DFT results

compound	case	functional	remark	removal energy (at the easiest site found, with any ligands taken from the surface) [eV]
Cu(110) surface carrying 1.4 adsorbed sulfur atoms per nm², with no termination before adsorption	removal of one surface atom as Cu(g), A = 0.72 nm² per surface cell	RPBE//r2SCAN+rVV10	not checked against measurements; an upper bound	3.25
slab of AlN(0001) passivated with NH2 on ¾ of its uppermost Al atoms and NH3 on the remaining ¼, after one-for-one replacement of NH2 by F to a coverage of 3.0 F/nm²	removal of one surface atom as AlF3(g), A = 1.00 nm² per surface cell	r2SCAN+rVV10	not checked against measurements; an upper bound; the polar slab has an unscreened field	8.96
Si(110), with one H on each top Si atom, after replacing 4.8 H per nm² by Br	removal of one surface atom as SiBr(g), 1.25 nm² cell	r2SCAN+rVV10	not checked against measurements; an upper bound	5.46
Al(111) surface carrying 3.6 adsorbed fluorine atoms per nm², with no termination before adsorption	removal of one surface atom as AlF(g), A = 0.83 nm² per surface cell	r2SCAN+rVV10	not checked against measurements; a rebuilt layer, which a real surface needn't reach; an upper bound	2.47
rearranged form of bare monoclinic HfO2(001), after adsorbing 8.5 HBr per nm²	removal of one surface atom as H2O(g), 1.05 nm² cell	r2SCAN+rVV10	not checked against measurements; a rebuilt layer, which a real surface needn't reach; an upper bound	1.87
Si0.5Ge0.5(100), with OH on each dimer's Si and H on its Ge, on alternate sides of the row, after replacing 2.4 OH per nm² by Cl	removal of one surface atom as SiCl(g), A = 1.23 nm² per surface cell	HSE06//r2SCAN+rVV10	not checked against measurements; an upper bound; one random arrangement of the alloy	5.52
F-terminated α-cristobalite SiO2(101) surface (4.9 F/nm²) after adsorption of 3.7 HF molecules per nm²	removal of one surface atom as SiF4(g), A = 1.63 nm² per surface cell	r2SCAN+rVV10	not checked against measurements; a rebuilt layer, which a real surface needn't reach; an upper bound	2.30
initially bare wurtzite ZnO(10-10), after adsorbing 4.5 HBr per nm²	removal of one surface atom as H2O(g), 1.34 nm² cell	HSE06//r2SCAN+rVV10	not checked against measurements; an upper bound	1.93
rearranged fluorinated rutile TiO2(110) with F at terminal and bridging sites, after HF adsorption to a coverage of 3.5 nm⁻²	removal of one surface atom as H2O(g), A = 1.15 nm² per surface cell	RPBE//r2SCAN+rVV10	not checked against measurements; a rebuilt layer, which a real surface needn't reach; an upper bound; sensitive to the slab's thickness	0.51